First-principles data

crystal & space group & case & functional & result \\
\hline
Sn$_3$Si$_4$C$_5$ & P3m1 & keeping the Ge$_3$Si$_4$C$_5$ lattice & r2SCAN & average nearest-neighbor distance 1.897 angstrom; mean first-shell distance at the Sn site 2.585 angstrom \\
MoO$_2$ & Pa-3 & +1.2% shear deformation between [001] and [110] & r2SCAN & average nearest-neighbor distance 2.040 angstrom; shortest Mo nearest-neighbour distance 2.037 angstrom; largest Mo–ligand distance in the first coordination shell 2.055 angstrom \\
Sr4Sn3Si & Pmm2 & on the lattice of Sr4Ga3Si & r2SCAN & average nearest-neighbor distance 3.047 angstrom; average distance from the Sn site to its 2 nearest neighbors 2.825 angstrom \\
CuCoSnSe$_4$ & Imma & keeping the CuCoSnS$_4$ lattice & r2SCAN & average nearest-neighbor distance 2.319 angstrom; average distance from the Se site to its 4 nearest neighbors 2.408 angstrom \\